First-principles data

- PdPtTa<sub>2</sub> (Amm2), on the lattice of Zr2PtPd: PBEsol+DMFT highest long-lived on-site d-electron moment in the paramagnetic (PM) phase 0.023 Bohr magnetons, largest instantaneous d-shell moment m<sub>inst</sub> 0.857 Bohr magnetons, quasiparticle mass enhancement 1.006
- CuCdScS3 (Cm), on the lattice of CuCdGaS3: HSE06 calculated direct band gap 2.562 eV
- LaNa<sub>2</sub>CsBr<sub>6</sub> (R3): PBEsol shear modulus (VRH average) 4.56 GPa, E<sub>VRH</sub> 12.25 GPa, C<sub>11</sub> 19.08 GPa, C<sub>12</sub> 11.31 GPa, C<sub>13</sub> 9.22 GPa
- Ba2BiSbO6 (R-3): G0W0+BSE binding energy of the lowest zero-momentum exciton 0.385 eV, lowest bright exciton energy 3.430 eV, refractive index at 589 nm including excitonic effects 2.402
- Ta4CuGa (I422): r2SCAN-L mean atomic volume 16.4 Å³/atom
- SnIn<sub>2</sub>BeAs<sub>2</sub>P<sub>2</sub> (C2): HISS+SOC frequency of the lowest Γ-point optical mode (negative values denote imaginary frequencies) 81.94 1/cm
- Cs3Au2I (Immm): PET-OMat-S (machine-learned potential) mean atomic volume 54.9 Å³/atom
- GaAl<sub>3</sub>C<sub>2</sub>O<sub>2</sub> (Fmm2), +1.6% uniaxial strain along [010], other dimensions held: HISS calculated direct band gap 2.863 eV, strain energy 2.758 meV per atom, stress along the uniaxial loading direction (positive for tension) 4.837 GPa
- InHBr (Immm): PET-MAD-S 1.6 (machine-learned potential) mean atomic volume 28.4 Å³/atom
- CdHgO2 (P63/mmc): DD-RSH-CAM+SOC calculated VBM–CBM gap 2.92 eV
- Ga3AlN3As (P3m1), +2.4% shear strain between [1-100] and [11-20]: r2SCAN+SOC electronic density of states near the Fermi level (within about 0.2 eV) 0.101 states/eV per atom, strain energy 1.493 meV per atom, shear stress 1.679 GPa
- FePdPt2 (P4/mmm), -0.75% uniaxial strain along [110]: PET-OMat-S (machine-learned potential) strain energy 0.586 meV per atom, stress along the uniaxial loading direction (positive for tension) -1.749 GPa
- wurtzite-derived Mg<sub>2</sub>SbN<sub>3</sub> (Cmc2<sub>1</sub>): PBEsol calculated direct band gap 1.399 eV
- As1 Cl2 F1 (Cm, #8), P = 4.5 GPa: SevenNet-0+D3(BJ) (machine-learned potential) mean atomic volume 19.2 Å³/atom
- Rh3CuAl4 (P4/mmm): HSE06 calculated VBM–CBM gap 0.00 eV
- Sr2CAs2ClBr (Cm), -1.5% uniaxial strain along [010]: HSE06 frequency of the lowest Γ-point optical mode (negative values denote imaginary frequencies) 36.96 1/cm